Crystal; Symmetry; Method; Remark; Formation energy per atom [eV per atom]
Zr₆B₂CS₃; C2/m; r2SCAN+SOC; doubtful: it includes the strain energy of another functional's geometry; -1.4